| Crystal | Space group | Functional | Result |
|---|---|---|---|
| P3S2SbY6 | C2/m | r²SCAN | colour CIELAB (L*) 57; colour CIELAB (a*) 0.00; colour CIELAB (b*) -7; colour CIELAB (C*) 7 |
| Au5Ca4In | P4/mmm | r²SCAN | formation energy -0.7 eV/atom |
| K3ScGe2O7 | P63/mmc | r²SCAN shifted to the HSE06 gap | onset of direct absorption at 1 per μm 5.52 eV; calculated onset above band gap 0.64 eV; onset of direct absorption at 10 per μm 6.44 eV; direct absorption at 589 nm 0.00 per μm; efficiency of an ideal solar cell 0.5 μm thick by direct absorption 0.0 % |
| TaVRhIr | I-4m2 | r²SCAN | volume 15 Å³/atom |
| Al2Pd6Ti | C2/m | r²SCAN | states at the Fermi level 0.44 per eV per atom |
| Zr8Co2Rh | C2/m | r²SCAN | reflectance (450 nm) 54 %; reflectance (550 nm) 54 %; reflectance (633 nm) 56 %; reflectance (650 nm) 57 % |
| Al2CV3 | P4_132 | r²SCAN | quadrupole coupling size (Al) 2.65 MHz; highest NQR line (Al) 0.795 MHz; field gradient Vzz (C) -0.70 ×10²¹ V/m²; field gradient's asymmetry (C) 0.00 |
| Ga2La8Sb | C2/m | r²SCAN | plasma frequency 2.20 eV; rms Fermi velocity 2.43 ×10⁵ m/s; resistivity times mean free path 26.5 ×10⁻¹⁶ Ω m²; lowest plasma frequency 1.95 eV; highest plasma frequency 2.53 eV; resistivity times mean free path along best axis 20.4 ×10⁻¹⁶ Ω m² |
| IrNi7Zn4 | P-1 | r²SCAN | electrons per atom (filled shells, Ni 3d) 9.0; band centre from the Fermi level (filled shells, Ni 3d) -1.72 eV; electrons per atom (filled shells, Ir 5d) 8.2; band centre from the Fermi level (filled shells, Ir 5d) -3.48 eV; electrons per atom (filled shells, Zn 3d) 10; band centre from the Fermi level (filled shells, Zn 3d) -7.47 eV |
| PaTe3Tl2 | C2/m | r²SCAN+rVV10 | formation energy -0.7 eV/atom |
| AgBr2Cl4Tl5 | Amm2 | r²SCAN+rVV10 | field gradient Vzz (Ag) -4.07 ×10²¹ V/m²; field gradient's asymmetry (Ag) 0.40; field gradient Vzz (Br) -6.12 ×10²¹ V/m²; field gradient's asymmetry (Br) 0.75; quadrupole coupling size (Br) 45.6 MHz; highest NQR line (Br) 24.9 MHz |
| CaSc2Se4 | Cmcm | r²SCAN | gap slope with pressure -45.6 meV/GPa; calculated gap slope with log volume 2.96 eV; calculated least direct gap slope with log volume 1.88 eV; hydrostatic bulk modulus 65.0 GPa |
| Hf2AsP | P63/mmc | r²SCAN | nearest neighbours (Hf–P) 2.56 Å; nearest neighbours (Hf–As) 2.76 Å |
| Ba2Ag4Sn3Ge | P-4m2 | r²SCAN | unscreened plasma energy of free electrons 4.62 eV; least unscreened plasma energy over polarisations 3.31 eV; lowest plasmon 10.85 eV; plasmonic quality −ε1/ε2 at 633 nm 0.67; sunlight absorbed by an opaque piece 38 %; daylight through a 10 nm film 49 % |
| Ir3Sc2Zr | Cmmm | r²SCAN | width of hyperbolic range 0.00 eV; mean interband ε2 from 800 to 2500 nm 30 |
| lanthanum tungsten nitride | R3c | r²SCAN shifted to the HSE06 gap | refractive index at 589 nm (across c) 3.89; refractive index at 589 nm (along c) 3.38 |